First-principles data

## added Zr atom in a-Ta$_{40}$W$_{35}$Si$_{25}$, relaxed from the largest voids, site-averaged
r2SCAN results
remark: a learned potential made the glass
Bader charge of Zr at the transition state of the easiest hop: 1.11 e
V$_B$(Zr) at the TS of the lowest-E$_a$ hop: 14.6 Å3
Zr magmom at the transition state of the easiest hop: 0 μB
minimum Zr–neighbour separation at the saddle point of the most facile hop: 2.58 angstrom

## initially bare Mo(211), after adsorbing 2.1 S per nm², 0.97 nm² cell
r2SCAN+rVV10 results
remark: r2SCAN+rVV10's magnetism here may be an artefact
average Bader charge on added S atoms coordinated to 4 Mo: -0.98 e
average S–Mo bond length of added S bonded to 4 Mo: 2.526 angstrom

## amorphous-phase InGaZnO$_4$, O atom (bonded to 1 Ga and 2 Zn; 2.86 Å from the defect) at an O vacancy with one H 4.0 Å away (charge -1; as H on metal; the missing O was bonded to 1 In, 1 Ga and 1 Zn; the metals nearest to the vacant site are Ga at 1.4 Å, In at 1.7 Å, Zn at 2.2 Å, Zn at 3.3 Å and In at 3.5 Å)
HSE06 on r2SCAN geometries results
remark: such values missed their lab check; a learned potential made the glass; metals trap two of the electrons, and in HSE06 such forms are almost never as stable as charge +1
¹⁷O quadrupole coupling C_Q (eQV_zz/h): 5.87 MHz

## ordered AlSb$_{0.75}$As$_{0.25}$ (space group P-43m, cubic), Ni replacing Al, alloy with ordered site occupancies
r2SCAN+rVV10 results
remark: this charge state isn't settled
Bader charge of the Ni atom in charge state +1: 0.09 e
Bader charge of the Ni atom in charge state 0: 0.17 e

## amorphous gallium-zinc oxide (5:1 Ga:Zn), O atom (neighbours Ga at 1.82 Å (which has 3 O), Ga at 1.91 Å (5 O), Zn at 1.97 Å (5 O); 2.67 Å from the defect) at an O vacancy with one H 2.5 Å away (charge 0; as H on metal; the missing O was bonded to 2 Ga and 1 Zn; the metals nearest to the vacant site are Ga at 1.7 Å, Ga at 1.8 Å, Zn at 2.4 Å, Ga at 2.9 Å and Ga at 3.1 Å)
LAK on r2SCAN geometries results
remark: a learned potential made the glass; this form is never the stable one in HSE06
site-projected s spin magnetisation (PAW sphere): 0.003 electrons
p spin population ρ$_p$ inside the atom's PAW sphere: 0.063 electrons

## second transition state in the aqueous cleavage of the Si-Si bond of SiH2-SiH2 in the ring SiH2(SiH2)4 (a cluster model of amorphous silicon) by OH⁻, 3 further explicit waters, etchant at 1 mol/L, associative path; at this point: Si-Si breaks
B3LYP-D4/C-PCM results
interatomic distance r(Si-Si) for the bond to the departing group: 2.494 angstrom
imaginary frequency (absolute value): 104 cm^-1

## lone Zn ad-atom on Rh(111)
transition-state theory on PBEsol results
remark: the same calculation in r2SCAN+rVV10 missed its lab check on barriers; only a scale, as the barrier is under 3 kT
jump rate per path along the easiest diffusion direction at 250 °C: 1.6e+11 s⁻¹
jump rate per path along the easiest diffusion direction at 400 °C: 2.8e+11 s⁻¹

## oxygen-vacancy–fluorine complex near the interface of o-Hf$_{0.5}$Zr$_{0.5}$O$_2$(100) grown on a-Al$_2$O$_3$, 0.0 Å deep in a-Al$_2$O$_3$, measured from interface 1
HSE06 results
remark: one site in one model; the glass itself may hold the carrier; this method missed its lab check
position of the +1/-1 level above the valence-band top of orthorhombic Hf$_{0.5}$Zr$_{0.5}$O$_2$: 5.28 eV

## diamond cubic Si (space group Fd-3m), Rh on Si's site, neutral, 1 unpaired electron
HSE06 (partly with r2SCAN force constants) + T-matrix and Boltzmann transport results
remark: the same calculation in r2SCAN missed its lab check; leaves out scattering by the defect's spin or reorientation; rough, as it's largely extrapolated to long waves; rough, as its electronic state depends on the k-points
phononic thermal conductivity at room temperature with 1 × 10²¹ defects per cubic centimetre: 9.77 W/(m·K)

## monoclinic zirconium(IV) oxide, defect pair of Ge replacing Zr and C replacing O, charge +2, at a 3-fold site of O, C1 symmetry, local vibrational mode: the highest of 2, mainly a stretch of O-C
HSE06 at r2SCAN's lattice results
remark: its lab check passed, but had no case like this
ν$_{harm}$: 1485 cm^-1

## SiF$_3$-H Si-H oxidation by H$_2$O$_2$ with HCl, aqueous, microsolvated by 3 additional waters, 1 M etchant with its components preassociated, oxidation via a stepwise route
DLPNO-CCSD(T)/CBS//B3LYP-D4 plus ωB97M-V/SMD solvation results
remark: this method missed its lab check; the change with temperature is unreliable
base-10 logarithm of the per-bond Eyring rate in s⁻¹ at 80 °C and a pre-associated etchant concentration of 1 mol L⁻¹: -2.4

## niobium disilicide (space group P6$_2$22, hexagonal), K diffusion by exchange with a vacancy, Si-substitutional, in a pair with V_Si, rich limits at Δμ$_i$ = 0 or zero vacancy formation energy, whichever is reached first, without other compounds
PBEsol on r2SCAN geometries results
remark: the same calculation in r2SCAN missed its lab check; diffusion in real samples may be far faster
E$_a$ for diffusion, equilibrium c$_v$, Nb-rich: 2.08 eV
E$_a$ for diffusion, equilibrium c$_v$, Si-rich: 3.07 eV

## Mo_Co at the Si-terminated CoSi$_2$(111)/Ru(0001) coincidence interface, 1 solute per 0.86 nm², 7:13 surface unit cell match, twist angle 5.2°, Ru strain 2% and 2%
r2SCAN results
remark: not checked against measurements; an idealized interface, with no sites tried inside the Ru
segregation energy from its most stable form, off the lattice sites beside an empty Co site, in bulk CoSi2 (negative if bound) (most stable site): -1.68 eV

## Si-Si bond oxidation by H$_2$O$_2$ in water (silicon cluster model Si(SiH$_3$)(OH)$_2$-SiH$_3$), stepwise oxidative pathway, 1 M etchant, 6 added explicit waters
ωB97M-V/C-PCM//B3LYP-D4 results
remark: this method missed its lab check
ΔG‡(25 °C, largest rise from reactants or any earlier minimum): 91.5 kJ mol⁻¹
log10 k (Eyring, per bond, k in s⁻¹, 25 °C, 1 M etchant): -3.2

## Zn substituting for Sc at the Σ5 (310)[001] symmetric tilt grain boundary in L12 Al$_3$Sc, solute coverage 0.95 atoms/nm²
r2SCAN results
remark: not checked against measurements
minimum E$_{seg}$ with respect to an equivalent bulk Al$_3$Sc site (negative if bound): -1.03 eV

## amorphous In-Ga-Zn-O (In:Ga:Zn = 10:1:1), In atom (bonded to 6 O; 3.30 Å from the defect) at interstitial H (charge +1; as a hydroxyl; nearest metals In at 2.7 Å, In at 2.7 Å, In at 2.9 Å, Zn at 3.1 Å and In at 3.1 Å)
HSE06 on r2SCAN geometries results
remark: such values missed their lab check, which had only other elements; a learned potential made the glass
C_Q(¹¹⁵In): -179 MHz

## wurtzite gallium mononitride (space group P6$_3$mc, hexagonal), defect pair of Sc replacing Ga and Fe replacing Ga, charge +1, spin 2, about C1 symmetry, nucleus: Ga with 4 N at 1.92 to 1.98 Å, 3.23 Å from the atom with the most spin
HSE06 results
remark: the isotropic part lacks core polarization
Fermi contact term for ⁶⁹Ga: 15.1 MHz
Ga-69 dipolar hyperfine constant A$_{dip}$ (A∥ = A$_{iso}$ + 2A_dip): 1.82 MHz

## zincite (zinc monoxide), defect pair of S replacing O and N replacing O, charge -1, C1 symmetry, local vibrational mode: the 3rd highest of 4
r2SCAN results
remark: its lab check passed, but had no case like this
harmonic ¹⁴N → ¹⁵N isotope shift for the defect N atom: -17.0 cm^-1

## NH$_4$⁺-assisted cleavage by F⁻ of the Si–N bond in a Si(CH$_3$)(OH)$_2$-NHSiH$_3$ cluster representing SiCN in water, 3 more waters included explicitly, 1 mol dm⁻³ etchant with its components already associated, proceeds associatively
LC-ωPBE-D3(BJ)/SMD//B3LYP-D4 results
remark: this method missed its lab check
Gibbs free energy of the reactant complex relative to the separated reactants at 25 °C: 21.4 kJ mol⁻¹
ΔG$_{TS1}$ relative to the sum of the isolated reactants (Si–F bond making, T = 25 °C): 62.9 kJ mol⁻¹
relative free energy ΔG of the adduct IM1 at 25 °C (separated reactants taken as zero): 47.5 kJ mol⁻¹
Gibbs energy ΔG of transition state 2 (transfer of hydrogen) relative to the infinitely separated reactants at 25 °C: 59.9 kJ mol⁻¹
second-intermediate free energy referenced to the free reactants (adduct, 25 °C): 36.4 kJ mol⁻¹
relative Gibbs energy of TS3 (Si-N scission, 25 °C, separated reactants = 0): 40.5 kJ mol⁻¹

## the gas-phase oxidative addition Ru(acac)2(CO) + HI → RuH(acac)2I(CO), acac: acetylacetonate
ωB97M-V//ωB97X-D3(BJ) results
Eckart tunneling correction factor for the highest transition state at 100 °C: 1
Eckart tunneling correction factor for the highest transition state at 200 °C: 1
Eckart tunneling correction factor for the highest transition state at 300 °C: 1
Eckart tunneling correction factor for the highest transition state at 400 °C: 1

## HfZrO4 (space group Pc), Al on Hf's site next to La on Zr's site, polar orthorhombic phase, Hf and Zr in alternate (001) planes, charge -2
r2SCAN results
Bader charge on a single O atom at 4.2 Å from the defect centre: -1.35 e
Bader charge on a single O atom at 4.3 Å from the defect centre: -1.33 e
Bader charge on a single Zr atom at 4.5 Å from the defect centre: 2.66 e

## titanium(IV) carbide (space group Fm-3m, cubic), S bound to the C vacancy, S in 6-fold Ti coordination
r2SCAN results
shortest S-Ti interatomic distance: 2.31 angstrom
S–vacancy distance (vacancy on the nearest ideal C site): 0.00 angstrom

## MoO$_2$Br$_2$ surface species on a Mo$_5$Si$_3$(110) slab with silicon termination
rev-vdW-DF2 results
ΔZPVE on adsorption: 0.03 eV
Bader charge on the adsorbate (net): -2.43 e
ΔWF on adsorption, 1.01 nm² per adsorbate: 0.06 eV
upper end of the adsorbate's harmonic vibrational spectrum: 658 cm^-1

## the gas-phase oxidative addition IrCp + CH4 → IrH(CH3)Cp
ωB97X-D3(BJ) results
Hirshfeld charge of the iridium atom in the product: 0.14 e

## amorphous indium-zinc oxide (1:2 In:Zn), In atom (bonded to 6 O at 2.09 to 2.38 Å), defect-free quenched configuration #4
r2SCAN results
remark: such values missed their lab check, which had only other elements; a learned potential made the glass
C_Q(¹¹⁵In): 215 MHz
η (EFG): 0.62

## hydrogen interstitial defect in amorphous In-W-Zn oxide of metal composition In:W:Zn = 3:1:2, mean over 3 sites with 3 In around the hydroxyl's O
HSE06 results
remark: a learned potential made the glass; not checked against measurements
lowest one-hop O–O proton transfer barrier, q = +1: 0.82 eV

## near-interfacial O_i defect in an a-ZrO$_2$/a-Al$_2$O$_3$ stack, at a depth of 4.9 Å in amorphous Al$_2$O$_3$ from interface 1, bonded to 2 Al + 1 O for q = +2 and to 4 Al for q = -2
HSE06 results
remark: one site in one model; the glass itself may hold the carrier; not converged with the cell's size; this method missed its lab check; includes rebonding
ΔQ = (Σ m$_i$ ΔR_i²)^½ between charge states +2 and +1: 8.7 amu^½ Å

## wurtzite-type ZnO with calcium substituted on 25% of the cation sites, (0001)-oriented film at -3% epitaxial strain, biaxial, one Zn$_{36}$Ca$_{12}$O$_{48}$ special quasirandom structure, uniform switching through the hexagonal layered (h-BN-type) phase
LDA results
remark: not checked against measurements
ferroelectric switching energy barrier: 285.2 meV per formula unit
ΔE(reversed − initial), same dopant site occupancy: 5.4 meV per formula unit
switched charge density along c divided by two (P$_s$): 88.8 μC/cm2

## vacancy-compensated Er-doped Hf$_{0.5}$Zr$_{0.5}$O$_2$ in the antipolar Pbca structure, 6.25% Er on cation sites, 1.56% V_O on O sites, on a (111) polar-phase template at -2% epitaxial strain, in its own energetically favored orientation, one Hf$_{15}$Zr$_{15}$Er$_2$O$_{63}$ quasirandom configuration
r2SCAN+rVV10 results
remark: not checked against measurements
min(a$_{pc}$, b$_{pc}$, c$_{pc}$): 4.992 angstrom
intermediate pseudocubic lattice parameter: 5.058 angstrom
max(a$_{pc}$, b$_{pc}$, c$_{pc}$): 5.212 angstrom

## amorphous In-Ga-Zn-O (In:Ga:Zn = 3:1:1), O atom (bonded to 1 Ga and 2 Zn; 3.15 Å from the defect) at an O vacancy holding one H (charge -1; as H on metal; the missing O was bonded to 2 In and 2 Zn; nearest metals Zn at 1.8 Å, Zn at 1.9 Å, In at 2.1 Å, In at 2.6 Å and Zn at 3.7 Å)
r2SCAN results
remark: such values missed their lab check; a learned potential made the glass; it may ionize in a larger cell; metals trap two of the electrons, and in HSE06 such forms are almost never as stable as charge +1
¹⁷O quadrupole coupling C_Q (eQV_zz/h): 5.26 MHz
η (EFG): 0.62

## near-interface H_i at the In$_{0.5}$Ga$_{0.5}$As(110)/Al$_2$O$_3$ interface, 8.0 Å into the In0.5Ga0.5As from interface 2, the lower (110) face of In0.5Ga0.5As against Al2O3, bonded to 1 As at charge +1, bonded to 1 Ga at charge -1
TASK results
remark: one site in one model; the same calculation in HSE06 missed its lab check
defect effective U parameter centered on charge state 0: -0.89 eV

## a bilayer of SnSSe (S-Sn-Se from the bottom) in AbC AcB stacking, sites lettered from the bottom, anions in capitals
HSE06 on r2SCAN+rVV10 geometries results
remark: not checked against measurements
vacuum-aligned VBM at Γ (upper-side vacuum): -6.314 eV
contribution of layer 1 from the bottom to the valence band maximum: 100 %
contribution of layer 2 from the bottom to the valence band maximum: 0.00 %
M-valley conduction band edge E$_c$ relative to the vacuum level on the upper side: -4.918 eV
layer-projected weight of the conduction band minimum (CBM) on layer 1 from the bottom: 10 %
layer-projected weight of the conduction band minimum (CBM) on layer 2 from the bottom: 90 %